amorphous-phase GeO2, one triplet O2 molecule, static geometry at the minimum-energy site of one simulation cell, centre 3.22 Å from the closest atom of the guest-free glass, closest contact O···O = 3.14 Å | r²SCAN+rVV10 (remark: a learned potential made the glass; the search can miss sites where the gas takes an electron or reacts) | guest harm. vib. freq. (highest, glass fixed): 1640 cm⁻¹ | 2nd highest harmonic eigenfrequency of the guest with the glass immobilised: 80 cm⁻¹ | 3rd highest harmonic normal-mode frequency of the gas species with the glass network fixed: 60 cm⁻¹ | ω_harm of the guest (4th highest mode, fixed host): 50 cm⁻¹ | ω_harm of the guest (5th highest mode, fixed host): 40 cm⁻¹ | ω_harm of the guest (6th highest mode, fixed host): 30 cm⁻¹
BSG (Si30B8O72, B:Si = 4:15), one N2 molecule, at rest in the lowest-energy site of one cell, centered 3.16 Å from the nearest atom of the pristine glass, shortest contact N–O 3.08 Å | r²SCAN+rVV10 (remark: the glass is a bond-switching model) | guest harm. vib. freq. (highest, glass fixed): 2500 cm⁻¹ | 2nd highest harmonic eigenfrequency of the guest with the glass immobilised: 130 cm⁻¹ | 3rd highest harmonic normal-mode frequency of the gas species with the glass network fixed: 110 cm⁻¹ | ω_harm of the guest (4th highest mode, fixed host): 100 cm⁻¹ | ω_harm of the guest (5th highest mode, fixed host): 90 cm⁻¹ | ω_harm of the guest (6th highest mode, fixed host): 50 cm⁻¹
amorphous-phase Na2Si2O5, one N2 molecule, at rest in the lowest-energy site of one cell, centered 2.31 Å from the nearest atom of the pristine glass, shortest contact N–Na 2.61 Å | r²SCAN+rVV10 (remark: a learned potential made the glass; bonds of the glass change) | guest harm. vib. freq. (highest, glass fixed): 2470 cm⁻¹ | 2nd highest harmonic eigenfrequency of the guest with the glass immobilised: 230 cm⁻¹ | 3rd highest harmonic normal-mode frequency of the gas species with the glass network fixed: 180 cm⁻¹ | ω_harm of the guest (4th highest mode, fixed host): 150 cm⁻¹ | ω_harm of the guest (5th highest mode, fixed host): 90 cm⁻¹ | ω_harm of the guest (6th highest mode, fixed host): 60 cm⁻¹